bare Ir(111), band of the antisymmetric Mo-O stretch of O bonded to Ir and Mo (one mode per cell) at the reacting site after the step MoO2Cl2 → MoO2Cl* + Cl*, 1.0 nm² cell
functional: rev-vdW-DF2
remark: not checked against measurements; the product may have lower forms
infrared intensity (per cell, field normal to the surface): 0.0 km/mol

adsorbate-free Mo(110), band of the C-O stretch of O bonded to C and two Mo (the lower in wavenumber of 2 such; one mode per cell) at the reacting site after the step W(CO)6 → W(CO)5* + CO*, 1.1 nm² cell
functional: r2SCAN+rVV10
remark: not checked against measurements; the product may have lower forms
infrared intensity (per cell, field normal to the surface): 1.2 km/mol

single Si adatom on Si(100)-(2×1), with one Cl on each dimer atom
functional: DFT (PBEsol)
remark: not checked against measurements; the adatom is metastable, as it's lower once it enters or rearranges the surface
adsorption energy from the free atom (negative if bound): -2.697 eV

wurtzite GaN, calcium–fluorine defect pair (Ca_{Ga}–Fᵢ), charge -1, C1 symmetry, local vibrational mode: the 4th highest of 9, mostly of atoms other than the defect's F, in a phonon gap
functional: r2SCAN meta-GGA
share of the mode's kinetic energy (on an N 2.42 Å from the defect's F): 0.73
share of the mode's kinetic energy (on a Ga 2.01 Å from the defect's F): 0.04
share of the mode's kinetic energy (on a Ga 2.11 Å from the defect's F): 0.03
share of the mode's kinetic energy (on an N 2.27 Å from the defect's F): 0.02

hydroxylated α-Al2O3(0001), with 15.3 bridging OH per nm², surface O atom (bonded to H and 2 Al, and to Cu of the adsorbate; donating 2 H bonds to O; level with the adsorbate-free surface's top heavy atom) beside the adsorbed product of the step O-H* + [Cu(iPr-amd)]2 → O-Cu2(iPr-amd)* + HiPr-amd (iPr-amd = N,N'-diisopropylacetamidinato), coverage 0.73 per nm²
functional: r2SCAN+rVV10
remark: the product may have lower forms
bond length O-H: 0.98 Å
shortest bond length O-Al: 1.89 Å
longest bond length O-Al: 1.99 Å
bond length O-Cu (to the adsorbate): 1.88 Å
shortest hydrogen-bond length from H to its acceptor (donated to O): 2.03 Å

H-terminated Ge(111) surface, one H atop each top Ge atom, after Cl substitution of 4.8 H nm⁻², removal of one surface atom as GeCl2(g), 1.25 nm² cell
functional: r2SCAN+rVV10
remark: not checked against measurements; an upper bound
removal energy (at the easiest site found, with any ligands taken from the surface): 4.10 eV

single Mg adatom on the Al(110) surface
functional: r2SCAN+rVV10
remark: this method missed its lab check on barriers
hopping diffusion barrier in the easiest direction: 0.339 eV
hopping diffusion barrier in the second easiest direction: 0.754 eV
barrier for exchange with a surface atom: 0.344 eV

wurtzite AlN [#186], aluminum–nitrogen divacancy (VAl–VN), net spin 1 μB at charge +1 and 0 μB at charge 0, in a metastable form at charge 0
functional: HSE06 + one-dimensional multiphonon theory
remark: the carrier changes its orbital on the way; from an extrapolated curve; such values missed their lab check badly, and real capture can be far faster
direct multiphonon capture cross-section at 300 K (hole capture at charge 0): 3.1e-18 cm²
direct multiphonon capture cross-section at 150 K (hole capture at charge 0): 2.9e-18 cm²
direct multiphonon capture cross-section at 450 K (hole capture at charge 0): 4.9e-18 cm²
direct multiphonon capture coefficient at 300 K (hole capture at charge 0): 2.9e-11 cm³/s
activation energy of the capture cross-section near 300 K (hole capture at charge 0): 0.02 eV

β-Si₃N₄(0001) surface with 6.0 NH₂/nm² and 6.0 NH/nm², reaction N-SiF3* + NH3 → N-SiF2(NH2)* + HF (co-reactant's ligand exchange; following N-H* + SiF4 → N-SiF3* + HF; the grafted Si is bonded to one NH of the surface), 1.50 nm² cell
functional: transition-state theory on HSE06-D3(BJ)//r2SCAN+rVV10 with a ωB97M-V cluster correction
remark: r2SCAN+rVV10 missed its lab check on barriers; the products lie above the transition state
log10 of the rate of crossing the barrier in s⁻¹ (from the gas at 1 Torr, per free site, 100 °C): -4.0
log10 of the rate of crossing the barrier in s⁻¹ (from the gas at 1 Torr, per free site, 200 °C): -2.9
log10 of the rate of crossing the barrier in s⁻¹ (from the gas at 1 Torr, per free site, 300 °C): -2.2
log10 of the rate of crossing the barrier in s⁻¹ (from the gas at 1 Torr, per free site, 400 °C): -1.6
log10 of the rate constant of crossing the barrier in s⁻¹ (from the adsorbed state, 100 °C): 2.4
log10 of the rate constant of crossing the barrier in s⁻¹ (from the adsorbed state, 200 °C): 4.6

reaction Ru(chd)(CO)3* → Ru(chd)(CO)2* + CO* on Al/Ru-terminated RuAl(110), chd: 1,3-cyclohexadiene
functional: optB88-vdW//rev-vdW-DF2
remark: this method puts whole depositions too far uphill
reaction energy (each species adsorbed separately): -0.83 eV

beta-Ga₂O₃ [#12], calcium–vacancy defect pair (CaGa–VO), on the Ga site with 6 O neighbours at a mean 2.00 Å and the O site with 3 Ga neighbours at a mean 1.87 Å, net spin 1 μB at charge 0 and 0 μB at charge -1, in a metastable form at charge 0
functional: HSE06 hybrid DFT
remark: one charge is never the lowest (negative U)
transition level above valence band (0/-1): 2.22 eV
transition level below conduction band (0/-1): 1.99 eV

CHf [#225], Crᵢ migration
functional: r2SCAN meta-GGA
remark: not checked against measurements
migration barrier (in all three dimensions): 1.50 eV
solution energy at the highest saddle (against bulk Cr): 8.60 eV

gas-phase electron-attachment dissociation of MoCl₅[N(SiMe3)2] into MoCl₅ + [N(SiMe3)2]⁻, hmds: bis(trimethylsilyl)amido
functional: ωB97M-V//ωB97X-D3(BJ)
remark: not checked against measurements
thermochemical threshold energy at 0 K: -1.27 eV

amorphous 3:1:1 indium-gallium-zinc oxide, O atom (bonded to 4 In; 2.66 Å from the defect) at an O vacancy holding two H (charge 0; as two H on metals; the missing O was bonded to 4 In; nearest metals In at 2.1 Å, In at 2.2 Å, In at 2.4 Å, In at 2.6 Å and In at 3.8 Å)
functional: r2SCAN meta-GGA
remark: not checked against measurements; a learned potential made the glass; the structure isn't a minimum in HSE06; with the core hole its sign may differ
initial-state O 1s binding-energy shift (relative to its element's mean in the defect-free film): -0.12 eV
initial-state O 1s binding-energy shift (relative to the same atom without the defect): -0.01 eV

amorphous 2:1:2 indium-gallium-zinc oxide, O atom (bonded to 1 In and 2 Ga; 2.92 Å from the defect) at an O vacancy (charge +2; the missing O was bonded to 2 In and 1 Zn; nearest metals In at 2.2 Å, In at 2.3 Å, Zn at 2.5 Å, Zn at 2.9 Å and Ga at 3.5 Å)
functional: LAK on r2SCAN geometries
remark: such values missed their lab check; a learned potential made the glass
quadrupole coupling C_Q of ¹⁷O: 4.76 MHz

decomposition of adsorbed HfH(NH₂) to adsorbed HfH and adsorbed NH₂ on Hf/N-terminated HfN(100)
functional: harmonic transition-state theory on optB88-vdW//rev-vdW-DF2
remark: the same calculation in rev-vdW-DF2 missed its lab check on barriers
log10 of the forward rate constant in s⁻¹ (200 °C): -1.3
log10 of the forward rate constant in s⁻¹ (300 °C): 1.1
log10 of the forward rate constant in s⁻¹ (400 °C): 2.8
log10 of the backward rate constant in s⁻¹ (300 °C, per site at unit coverages): 12.6

aqueous cleavage of the Si-O bond of Si(CH3)2-O in the ring Si(CH3)2O(SiH2O)2 (a cluster model of a low-k organosilicate) by HF with H3O⁺, 3 further explicit waters, etchant at 1 mol/L, its parts already together, direct path with no adduct
functional: PBE0-D3(BJ)/SMD//B3LYP-D4
remark: this method missed its lab check
Gibbs energy barrier at 25 °C (largest rise from the reactants or any minimum reached first): 88.3 kJ/mol
log10 of the Eyring rate per bond in s⁻¹ (25 °C, 1 mol/L of preassociated etchant): -2.7

ZrF₃ adsorbed on Al-terminated D023-ZrAl₃(110)
functional: rev-vdW-DF2
shortest bond from adsorbate Zr to surface Al: 2.87 Å
shortest bond from adsorbate F to surface Al: 1.84 Å
longest Zr-F bond length within the adsorbate: 2.15 Å

adsorbate-free Ta(110), Si atom (in C6H18N3Si; bonded to 3 N, and to Ta of the surface) of reacted SiH(NMe2)3 (split into C6H18N3Si (on Ta) and H (on Ta)), coverage 0.81 per nm²
functional: RPBE ΔSCF on r2SCAN+rVV10 geometries
remark: its lab check passed, but had no case like this; other products may be lower
core-level Si 2p3/2 binding energy (from the Fermi level, calibrated to one measured line): 100.67 eV

zinc-blende AsGa [#216], beryllium–vacancy defect pair (BeGa–VAs), net spin 1 μB at charge -1 and 0 μB at charge -2
functional: HSE06 hybrid DFT
remark: one charge is never the lowest (negative U); the pair isn't bound at some charges; one vibration describes it poorly; such values missed their lab check
Huang Rhys factor (charge -1, from the geometry of charge -2): 44
effective phonon energy (charge -1, along the -1/-2 configuration coordinate): 8 meV
Huang Rhys factor (charge -2, from the geometry of charge -1): 36
effective phonon energy (charge -2, along the -1/-2 configuration coordinate): 13 meV
emission width at 0 K (hole capture at charge -2): 0.12 eV

decomposition of surface-bound Al(CH₃)₂Cl₂ to surface-bound Al(CH₃)Cl₂ and CH₃ on aluminum-terminated NiAl(100)
functional: r2SCAN+rVV10//rev-vdW-DF2
remark: the same calculation in rev-vdW-DF2 missed its lab check; the barrier may be too low, as DFT didn't follow the whole path; the top lies below the separated reactants or products
activation barrier from the adsorbed reactant: -0.05 eV

amorphous In-Ga oxide (In:Ga = 2:1), In atom (bonded to 5 O; to 6 O without the defect; 3.58 Å from the defect) at an O vacancy (charge 0; the missing O was bonded to 2 In and 1 Ga; nearest metals In at 1.7 Å, In at 1.9 Å, Ga at 2.0 Å, In at 3.6 Å and In at 3.8 Å)
functional: r2SCAN meta-GGA
remark: such values missed their lab check, which had only other elements; a learned potential made the glass
quadrupole coupling C_Q of ¹¹⁵In: 363 MHz
field-gradient asymmetry η: 0.08

pristine (101̄0)-oriented slab of wurtzite-phase ZnO, O atom (in C5H7O2; bonded to C, and to Zn of the surface; one of 2 alike) of reacted acetylacetone (enol) (split into C5H7O2 (on Zn) and H (on O)), coverage 0.75 per nm²
functional: r2SCAN ΔSCF on r2SCAN+rVV10 geometries
remark: not checked against measurements; other products may be lower
core-level O 1s binding-energy shift (relative to O bonded to C in gaseous Hacac): -0.32 eV
initial-state part of the O 1s shift (relative to O bonded to C in gaseous Hacac): 1.25 eV
final-state (screening) part of the O 1s shift (relative to O bonded to C in gaseous Hacac): -1.57 eV

N on O's site with added H near the interface of amorphous Al2O3 on amorphous InGaZnO4, 0.6 Å into the amorphous InGaZnO4 from interface 2
functional: HSE06 hybrid DFT
remark: one site in one model; the passivant doesn't stay bonded at the defect
net spin moment (charge state +1): 1 μB
largest Hirshfeld spin of one atom, on N (charge state +1): 0.73 μB